r²SCAN+U, with HSE06's ε∞ gives FeTi2O5 in Cmcm a frequency of the highest optical mode at the Γ point (LO–TO splitting included) of 860 cm^-1.

r²SCAN+U gives CuMg(SO4)2 in P21/c a bulk modulus B of 68 GPa.